First-principles data

An O atom (bonded to 1 In and 2 Ga; 3.64 Å from the defect) at interstitial H (charge +1; as a hydroxyl; nearest metals Ga at 2.5 Å, Ga at 2.5 Å, Zn at 2.6 Å, In at 2.9 Å and In at 3.2 Å) in a-InGaZnO4 at a low density of 4.75 g/cm³ was studied in LAK on r2SCAN geometries (remark: such values missed their lab check; a learned potential made the glass; the structure isn't a minimum in HSE06), where its ¹⁷O C_Q equals 4.54 MHz.